## NiO/MgO/Ag(100) system with a NiO overlayer at a strain of −1.5%
VASP (PBE+U) results
Φ: 3.56 eV
ordering energy (ΔE_ord): 55.3 meV
separation work: 0.336 J/m²